Calculated properties

Task: estimate the DFT (r2SCAN) result for Ga₆ZnZr in Cmmm.
Answer: 4d-projected local density of states at the Fermi level per eV per zirconium atom 0.77, 3d-projected local density of states at the Fermi level per eV per zinc atom 0.009, 4s-projected local density of states at the Fermi level per eV per gallium atom 0.071 and 4p-projected local density of states at the Fermi level per eV per gallium atom 0.19